{"formula": "BN", "sg": "No. 42", "xc": "DFT-LDA", "computed largest spacing between adjacent energy levels near the Fermi level [eV]": 2.999, "computed occupied-unoccupied gap [eV]": 2.999, "lab value": "BN (phase not stated): band gap = 6.4 eV (300 K, indirect)"}
{"formula": "Ge2SiN4", "sg": "No. 11", "case": "(010) facet, 4.5 Å thick film", "xc": "DFT (PBEsol)", "VBM depth below vacuum [eV]": 6.05}
{"formula": "MoWSi4", "sg": "No. 65", "xc": "DFT (PBEsol)", "unit-cell edge length a [Å]": 4.522, "b-axis lattice constant [Å]": 7.822, "c-axis lattice parameter [Å]": 4.524, "mass per unit volume [g/cm³]": 8.139, "mean nearest-neighbor separation [Å]": 2.591, "shortest interatomic distance [Å]": 2.583}
{"formula": "MgSiAs2", "sg": "Pna21", "case": "(010) surface, 8.4 Å film", "xc": "DFT (PBE)", "surface formation energy [J m-2]": 0.50}
{"formula": "α-AgGaO2", "case": "(10-10) facet, 5.2 Å thick film", "xc": "r2SCAN meta-GGA", "computed energy gap [eV]": 0.00, "lab value": "bulk AgGaO2 (α, delafossite, R-3m): band gap = 2.38 eV"}
{"formula": "AuAg3", "sg": "No. 194", "case": "(0001) facet, 4.7 Å thick film", "xc": "DFT (PBEsol)", "surface formation energy [J m-2]": 0.97}
{"formula": "NbCoCu", "sg": "Imma", "xc": "DFT-LDA", "remark": "doubtful: it includes the strain energy of another functional's geometry", "formation enthalpy [eV atom⁻¹]": -0.03}
{"formula": "TaGeC2", "sg": "P63mc", "case": "(10-10) surface, 8.4 Å film", "xc": "DFT-LDA", "near-Fermi-level density of states (DOS, window half-width ≈ 0.2 eV) [states/eV per atom]": 0.322}
{"formula": "δ′-Ti2N", "case": "(001) facet, 6.6 Å thick film", "xc": "DFT (PBEsol)", "mean nearest-neighbor separation [Å]": 2.034, "height difference between the highest and lowest nuclei in the film [Å]": 4.632, "shortest interatomic distance [Å]": 1.978}
{"formula": "GaAlB2N4", "sg": "Cm", "case": "(010) surface, 7.1 Å film", "xc": "SCAN", "VBM depth below vacuum [eV]": 5.49}
{"formula": "Ga3PAs2", "sg": "No. 44", "case": "(010) facet, 11.8 Å thick film", "xc": "DFT-LDA", "computed minimum vertical band gap [eV]": 1.270}
{"formula": "InSb-I", "xc": "r2SCAN meta-GGA", "remark": "doubtful: so small a gap may close between the k-points", "computed energy gap [eV]": 0.02, "lab value": "band gap = 0.17 eV (ZnS type, 298 K)"}
{"formula": "β-Si3N4", "sg": "P63/m", "case": "(0001) surface, 5.8 Å film", "xc": "DFT (PBEsol)", "EA [eV]": 3.92, "lab value": "Si3N4 (amorphous): electron affinity = 2.1 eV"}
{"formula": "SiGe5N8", "sg": "No. 166", "xc": "r2SCAN meta-GGA", "formation enthalpy [eV atom⁻¹]": -0.27}
{"formula": "CdZn5S6", "sg": "No. 156", "case": "As replacing S (site 2 of 6), sublattice concentration 1/18", "xc": "r2SCAN meta-GGA", "unit-cell edge length a [Å]": 3.853, "c-axis lattice parameter [Å]": 19.21, "average distance from the dopant site to its 4 nearest neighbors [Å]": 2.441, "ΔV/V (per-atom volumes) [%]": 0.626}
{"formula": "ZrTi2N3", "sg": "No. 12", "xc": "PET-OMat-S (machine-learned potential)", "bulk elastic modulus [GPa]": 250}